Calculated properties

Within LDA, Hf3Zr2Se6Te4 [P3m1] is found to have a density of states within about 0.4 eV of the Fermi level of 0.259 states/eV per atom. Ti3WSi8 [C222] was studied in r2SCAN, where its density of states within about 0.4 eV of the Fermi level equals 0.321 states/eV per atom. Within r2SCAN, neutral V_Ir (next to 12 Ir) in Ir3Pt [P4/mmm] (48-atom supercell) is found to have a density of states within about 0.4 eV of the Fermi level of 1.047 states/eV per atom. Within BEEF-vdW, MnGa [R-3m] is found to have a density of states within about 0.4 eV of the Fermi level of 0.720 states/eV per atom, a spin polarisation near the Fermi level of -7.44 % and a largest spin moment on one atom of 2.821 μB. Within LDA, Mo4Co3 [P6/mmm] is found to have a density of states within about 0.4 eV of the Fermi level of 1.122 states/eV per atom. Within PBEsol, Sn substituting for Al (11-fold site) in Fe5Al8 [I-43m] (1 in 16) is found to have a density of states within about 0.4 eV of the Fermi level of 0.581 states/eV per atom, a spin polarisation near the Fermi level of -51.89 %, a net spin moment of the cell of 14.28 μB and a largest spin moment on one atom of 1.925 μB. Within PBEsol, a neutral Ti-on-Au antisite (next to 2 Au, 2 Ti and 8 Zn) in TiAu2Zn2 [Cmcm] (30-atom cell) is found to have a density of states within about 0.4 eV of the Fermi level of 0.589 states/eV per atom. Ta16Ru2C9 [R3m] (distant pair) was studied in HSE06, where its density of states within about 0.4 eV of the Fermi level equals 0.330 states/eV per atom. Mo_Zr in Al4Zr2C5 [C2/m] (1 of 6 replaced) was studied in PBEsol (remark: doubtful: it relaxed to a cell whose proportions differ from the given one's by over 8%), where its density of states within about 0.4 eV of the Fermi level equals 0.203 states/eV per atom. Neutral N_i in Mg8In [I4/mmm] (27-atom supercell) was studied in LDA, where its density of states within about 0.4 eV of the Fermi level equals 0.416 states/eV per atom. Within HSE06, Cr substituting for Y in AlB2-type YB2 [P6/mmm] (1 in 8) is found to have a density of states within about 0.4 eV of the Fermi level of 0.199 states/eV per atom, a spin polarisation near the Fermi level of -15.53 %, a net spin moment of the cell of 1.645 μB and a largest spin moment on one atom of 3.060 μB. Within HSE06, neutral Ti_i in Ti5Ge2Sb [I4/mcm] (32-atom supercell) is found to have a density of states within about 0.4 eV of the Fermi level of 0.619 states/eV per atom. Within PBEsol, Pd3Bi2MnO8 [P-1] is found to have a density of states within about 0.4 eV of the Fermi level of 0.219 states/eV per atom, a spin polarisation near the Fermi level of -36.71 % and a largest spin moment on one atom of 2.372 μB. Within r2SCAN+SOC, S_B (next to 2 B) in W3RhB3 [Cmcm] (1 of 18 replaced) is found to have a density of states within about 0.4 eV of the Fermi level of 0.365 states/eV per atom. Ta4ReMo2Ir [Pmmm] was studied in LDA, where its density of states within about 0.4 eV of the Fermi level equals 0.469 states/eV per atom. Mn_Mo (14-fold site) in Mo5Al3 [C2/c] (1 of 20 replaced) was studied in r2SCAN, where its density of states within about 0.4 eV of the Fermi level equals 0.577 states/eV per atom, its spin polarisation near the Fermi level equals 7.31 %, its net spin moment of the cell equals 2.721 μB and its largest spin moment on one atom equals 2.999 μB. Within HSE06, Te_B (site 2 of 3) in ω-WB2 (1 of 32 replaced) is found to have a density of states within about 0.4 eV of the Fermi level of 0.244 states/eV per atom. Within HSE06+D3(BJ), Sn_Hf in 1T-HfTe2 [P-3m1] (1 of 9 replaced) is found to have a density of states within about 0.4 eV of the Fermi level of 0.192 states/eV per atom. Within HSE12s, a neutral Ba vacancy (10-fold site) in Ba2As [Pnma] (24-atom cell) is found to have a density of states within about 0.4 eV of the Fermi level of 0.698 states/eV per atom. Zr_Fe in L12 FePt3 (1 of 8 replaced) was studied in HSE06 (remark: not the ground state), where its density of states within about 0.4 eV of the Fermi level equals 0.357 states/eV per atom, its spin polarisation near the Fermi level equals -29.99 %, its net spin moment of the cell equals 37.55 μB and its largest spin moment on one atom equals 3.874 μB. Within r2SCAN, neutral Pd_Pt in Sc2PtPd [P4/mmm] (32-atom supercell) is found to have a density of states within about 0.4 eV of the Fermi level of 0.609 states/eV per atom. Within HSE06, Mg_La in rhombohedral LaCuO3 (x_Mg = 12.5%) (remark: doubtful) is found to have a density of states within about 0.4 eV of the Fermi level of 0.163 states/eV per atom. Within PBEsol, C_N in CaLa2SnN [P2/m] (1 of 6 replaced) is found to have a density of states within about 0.4 eV of the Fermi level of 0.436 states/eV per atom. Within PBEsol, Co_Ge in Cu2GeSe3 [Cm] (1 of 5 replaced) is found to have a density of states within about 0.4 eV of the Fermi level of 0.312 states/eV per atom, a spin polarisation near the Fermi level of 4.73 %, a net spin moment of the cell of 1.871 μB and a largest spin moment on one atom of 1.515 μB.